Computed values

At the HSE06 level, the (001) surface of TaNb2W8 (space group C2/m) (20.6 Å film) (remark: doubtful: it includes the strain energy of another functional's geometry) shows a surface energy of 3.8 J/m². At the rev-vdW-DF2 level, Hf3TaSe8 (space group P2/m) shows a volume of 24 Å³ per atom. According to HLE17, the (1 0 0) surface plane of monoclinic Ag2 B2 S1 Se3 (space group C2) (4.5 Å thick) has an electron affinity of 5.1 eV. According to r2SCAN+rVV10, monoclinic Br1 I3 Ta1 (space group C2/m) has a formation energy of -0.9 eV per atom. According to HISS, Ba2SrAlO (space group P4/mmm) has a theoretical band gap of 0.0 eV. At the HSE12s level, the (0 0 1) surface plane of triclinic Fe1 Ni3 Pd1 (space group P-1) (10.7 Å thick) shows a theoretical band gap of 0.0 eV. At the MACE-MPA-0 (machine-learned potential) level, a neutral vacant N site (Va(N)) (next to 2 Ti and 4 Zr) in tetragonal N5 Ti2 V1 Zr2 (space group I4mm) (vs. pure elements, 50 atoms/cell) shows a formation energy of 2.7 eV. According to GGA-PBEsol, monoclinic Mg3 O5 Sr1 Zn1 (space group Cm) (remark: doubtful: the cell and its end members may not have kept one structure) has an energy of mixing from SrMg4O5 and SrZn4O5 in the C2/m structure of -12.83 meV/atom. At the SOGGA level, the (1 0 0) surface plane of tetragonal Al2 Ga1 Mn1 (space group I4/mmm) (7.5 Å thick) (remark: doubtful) shows a work function of 4.5 eV. At the PBEsol+DMFT level, Mn at the Ta position (Mn(Ta)) (site 2 of 2) in hexagonal Ta1 Zn3 (space group P6₃/mmc) (1/12 substitution) shows a largest lasting moment of a d shell in the paramagnet of 1.872 μB and a largest instantaneous moment of a d shell of 2.616 μB. At the GGA-PBEsol level, Ga at the Si position (Ga(Si)) in tetragonal Mn2 Si2 Y1 (space group I4/mmm) (dopant: Ga, 5.56%) shows a density of states within about 0.4 eV of the Fermi level of 0.633 states/eV per atom and a spin polarisation near the Fermi level of -7.97 %. According to optB88-vdW, the (110) surface of inverse Heusler Fe2CoSi (space group F-43m) (3.9 Å film) has a density of states within about 0.2 eV of the Fermi level of 0.989 states/eV per atom, a spin polarisation near the Fermi level of -31.08 % and a largest spin moment on one atom of 2.614 μB. According to r2SCAN+SOC, the (11-20) surface plane of rhombohedral B2 Ga3 P3 Sb2 (space group R3m) (3.8 Å thick) has an electron affinity of 3.9 eV. At the r²SCAN level, the (1 0 1) surface plane of tetragonal As1 Ca1 F1 Rh1 (space group P4/nmm) (10.8 Å thick) shows a density of states within about 0.2 eV of the Fermi level of 0.209 states/eV per atom. According to r²SCAN, trigonal Be1 Mg1 Te3 Zn1 (space group P3m1) has a theoretical widest gap near the Fermi level of 2.417 eV and a theoretical gap between filled and empty levels of 2.417 eV. At the HSE06 level, a neutral vacant Cr site (Va(Cr)) in orthorhombic Cr1 Ga1 Mg1 S4 (space group Imma) (calculated in a cell of 28 atoms) (remark: doubtful: the moment doesn't fit the electron count, so bands are partly filled on this k-mesh) shows a theoretical widest gap near the Fermi level of 0.464 eV, a theoretical gap between filled and empty levels of 0.000 eV, a net spin moment of the cell of 11 μB and a largest spin moment on one atom of 2.964 μB. At the PET-OMat-S (machine-learned potential) level, the (10-11) surface of V3Mn2Al2 (space group R-3m) (10.6 Å film) shows a surface energy of 2.8 J/m². At the revTPSS level, the (1 0 0) surface plane of tetragonal gallium monophosphide (space group P4₂/mnm) (13.3 Å thick) shows an ionization energy of 5.4 eV. As measured, GaP (F-43m) has an ionisation energy of 5.65 eV ((100) face, cleaned and annealed surface, UV photoemission). At the HSE06 level, the (0 1 0) surface plane of rhombohedral Hg4 Mg1 Te5 (space group R3m) (4.6 Å thick) shows an electron affinity of 3.4 eV. At the GGA-PBEsol level, monoclinic Hg1 Mg3 O2 S2 (space group C2) shows an electron effective mass of 0.22 electron masses. At the r²SCAN level, a neutral vacant S site (Va(S)) (site 1 of 3) in monoclinic Cd4 Hg1 S3 Te2 (space group Cm) (vs. pure elements, 30 atoms/cell) shows a formation energy of 3.0 eV. According to LDA, the (1 0 0) surface plane of monoclinic Fe2 Mn1 Ni3 (space group C2/m) (14.9 Å thick) has a work function of 4.2 eV. According to r²SCAN, orthorhombic Hf1 Sn3 Ti3 Zr2 (space group Amm2) has a density of states within about 0.4 eV of the Fermi level of 0.665 states/eV per atom and an energy of mixing from ZrTiSn and HfTiSn in the P-62m structure of 0.320 meV/atom. According to r²SCAN, the (0001) surface plane of hexagonal Ti1 Zn3 (space group P6₃/mmc) (6.4 Å thick) has a mean distance to the nearest neighbour of 2.657 Å, a distance between the film's outermost nuclei of 4.406 Å and a shortest distance between two atoms of 2.612 Å.